Calculated properties

At the GGA-PBEsol level, tetragonal AgPbSeF (1 0 0) (space group P4/nmm, #129) (thickness t = 8.2 Å) shows a surface energy of 0.43 J/m².
At the r²SCAN level, Pt3Ge2 (space group Amm2) shows a lattice constant a of 7.568 Å, a lattice constant b of 10.52 Å and a lattice constant c of 12.22 Å.
At the GGA-PBEsol level, rhombohedral sodium technetium chloride NaTcCl6 (space group R-3m, #166) shows a volume of 29.1 Å³ per atom.
At the r²SCAN level, cubic intermetallic IrPt3 (1 1 1) (space group Pm-3m, #221) (thickness t = 13.5 Å) shows a surface energy of 1.87 J/m².